{"formula": "orthorhombic Co1 Cu2 Ti1", "sg": "Pmmm, #47", "case": "(110) face, t_film = 6.5 Å", "xc": "PBE", "remark": "doubtful", "magnetic moment [μB/atom]": 0.23}
{"formula": "orthorhombic Co1 Mg4 O5", "sg": "Immm, #71", "xc": "PBE", "magnetic moment [μB/atom]": 0.30}